DFT results

At the RPBE//rev-vdW-DF2 level, Ni(iPr-dad)2 adsorbed on Ni/Si-terminated NiSi(111) precovered with 2.6 Si per nm² (1.54 nm² cell, iPr-dad: 1,4-diisopropyl-1,4-diazabutadiene) (remark: the same calculation in rev-vdW-DF2 missed its lab check on clean surfaces; it binds differently on the clean surface) shows a change in adsorption energy from the clean surface (positive if weaker) of -0.30 eV.
At the rev-vdW-DF2 level, atomic oxygen on Mo(321) at a preadsorbed ethylbenzene coverage of 1.2 nm⁻² (1.67 nm² cell, PhEt: ethylbenzene) (remark: this method missed its lab check on clean surfaces; the clean surface's cell may differ in width) shows a change in adsorption energy from the clean surface (positive if weaker) of -0.09 eV.
At the rev-vdW-DF2 level, SiH2I2 adsorbed on the Si-terminated (10-12) face of TaSi2 after preadsorption of 3.9 N(CH3)2 species per nm² (1.53 nm² cell) (remark: this method missed its lab check on clean surfaces; an adsorbed state may be short-lived; it may split as it lands; it binds differently on the clean surface) shows a change in adsorption energy from the clean surface (positive if weaker) of 0.77 eV.
At the RPBE//rev-vdW-DF2 level, CHOH adsorbed on Ru(0001) precovered with 1.9 (MeCp) per nm² (1.59 nm² cell) (remark: the same calculation in rev-vdW-DF2 missed its lab check on clean surfaces; an adsorbed state may be short-lived; the clean surface's cell may differ in width) shows a change in adsorption energy from the clean surface (positive if weaker) of 0.13 eV.
At the optB88-vdW//rev-vdW-DF2 level, HCHO adsorbed on Ir(111) precovered with 2.9 CH2CHCH2 per nm² (1.03 nm² cell) (remark: the same calculation in rev-vdW-DF2 missed its lab check on clean surfaces; an adsorbed state may be short-lived) shows a change in adsorption energy from the clean surface (positive if weaker) of 0.05 eV.
At the rev-vdW-DF2 level, SiH3N(CH3)2 adsorbed on Si-terminated CoSi2(111) precovered with 5.4 Co per nm² (1.12 nm² cell) (remark: this method missed its lab check on clean surfaces; an adsorbed state may be short-lived; it may split as it lands; it binds differently on the clean surface) shows a change in adsorption energy from the clean surface (positive if weaker) of -1.97 eV.
According to r2SCAN+rVV10//rev-vdW-DF2, RhCp(CO)2 adsorbed on Rh(211) precovered with 7.9 O per nm² (1.78 nm² cell) (remark: the same calculation in rev-vdW-DF2 missed its lab check on clean surfaces; the layer rearranges into a higher form than its reference, and a lower one may exist; an adsorbate's ring lies on the surface, and has nearly left its metal; a bond is so stretched that an adsorbate may be little more than its pieces; it may split as it lands; the slab's lower magnetic state isn't used) has a change in adsorption energy from the clean surface (positive if weaker) of 2.52 eV.